DFT results

| crystal | symmetry | functional | result |
|---|---|---|---|
| Tl3U2NpSe6 | C2/m | r²SCAN+rVV10 | E<sub>hull</sub> 5 meV per atom; atomisation energy per atom 4.61 eV per atom; mass density 8.29 g cm⁻³; formation energy per atom including spin-orbit coupling -1.186 eV per atom |
| zirconium niobium arsenide ZrNbAs | I4/mmm | r²SCAN | avg. Bader vol. (Zr) 15.7 Å³; avg. Bader vol. (Nb) 16.3 Å³; avg. Bader vol. (As) 23.4 Å³ |